DFT results

the gas-phase dissociative electron attachment e⁻ + GaF2I → GaFI⁻ + F
functional: B2GP-PLYP-D3(BJ)//ωB97X-D3(BJ)
remark: not checked against measurements
thermochemical threshold Eth(0 K): 2.07 eV

electron-induced fragmentation of gas-phase BaI into I⁺, a neutral barium atom and 2 outgoing electrons
functional: PBE0-D3(BJ)//ωB97X-D3(BJ)
remark: not checked against measurements; the neutral has a lower form
thermochemical threshold Eth(0 K): 13.77 eV

gas-phase dissociative ionization e⁻ + Mo(NtBu)Cl2 → MoCl2 + NtBu⁺ (rearranged) + 2 e⁻
functional: ωB97M-V//ωB97X-D3(BJ)
remark: not checked against measurements
thermochemical threshold Eth(0 K): 10.79 eV

the gas-phase dissociative ionization e⁻ + HfCl3(OMe) → HfCl2(OMe) + Cl⁺ + 2 e⁻
functional: CCSD(T)//ωB97X-D3(BJ)
remark: not checked against measurements
thermochemical threshold Eth(0 K): 18.17 eV

the gas-phase dissociative ionization e⁻ + Hacnac → CH3NHC(CH3)CHCO⁺ + CH3 + 2 e⁻, parent molecule: 4-methylamino-3-penten-2-one
functional: ωB97M-V//ωB97X-D3(BJ)
thermochemical threshold Eth(0 K): 9.09 eV

gas-phase reaction e + SiClBrI → SiBrI + Cl⁺ + 2e
functional: CCSD(T)//ωB97X-D3(BJ)
remark: not checked against measurements
thermochemical threshold Eth(0 K): 15.75 eV

gas-phase dissociative electron attachment e⁻ + SiF3(dmp) → SiF2(dmp) + F⁻, dmp: 3-dimethylaminopropyl
functional: B2GP-PLYP-D3(BJ)//ωB97X-D3(BJ)
remark: not checked against measurements
thermochemical threshold Eth(0 K): 3.45 eV

the gas-phase ion-pair formation e⁻ + GaClI2 → GaClI⁺ + I⁻ + e⁻
functional: CCSD(T)//ωB97X-D3(BJ)
remark: not checked against measurements
thermochemical threshold Eth(0 K): 7.57 eV

gas-phase dissociative electron attachment e⁻ + ZnMe(NSi2H6) → Zn(NSi2H6) + CH3⁻
functional: ωB97M-V//ωB97X-D3(BJ)
remark: not checked against measurements
thermochemical threshold Eth(0 K): 3.23 eV

the gas-phase dissociative ionization e⁻ + Nb(NtBu)(OH)3 → Nb(OH)3⁺ + NtBu + 2 e⁻
functional: PBE0-D3(BJ)//ωB97X-D3(BJ)
remark: not checked against measurements
thermochemical threshold Eth(0 K): 11.85 eV

the gas-phase dissociative ionization e⁻ + CHF3 → CF3⁺ + H + 2 e⁻
functional: ωB97M-V//ωB97X-D3(BJ)
thermochemical threshold Eth(0 K): 13.44 eV

gas-phase dissociative ionization e⁻ + FeCpMe(CO) → FeMe(CO) + Cp⁺ + 2 e⁻
functional: ωB97M-V//ωB97X-D3(BJ)
remark: not checked against measurements
thermochemical threshold Eth(0 K): 11.32 eV

gas-phase EI fragmentation InCl2(PH3) + e⁻ → [InCl(PH3)]⁺ + Cl + 2e⁻
functional: r²SCAN-D4//ωB97X-D3(BJ)
remark: not checked against measurements
thermochemical threshold Eth(0 K): 10.45 eV

ionizing electron–MoO2Cl2(OH2) collision producing MoO2Cl2 + H2O⁺ + 2e in the gas phase
functional: PBE0-D3(BJ)//ωB97X-D3(BJ)
remark: not checked against measurements
thermochemical threshold Eth(0 K): 12.70 eV

dissociative electron attachment to gas-phase Co(CO)3(NO) producing Co(CO)3⁻ and NO
functional: PBE0-D3(BJ)//ωB97X-D3(BJ)
remark: not checked against measurements; the double hybrid and the other functionals disagree
thermochemical threshold Eth(0 K): 0.30 eV

dissociative electron attachment to gas-phase SiF(NH2)2 producing SiF(NH2)⁻ and NH2
functional: B2GP-PLYP-D3(BJ)//ωB97X-D3(BJ)
remark: not checked against measurements
thermochemical threshold Eth(0 K): 2.85 eV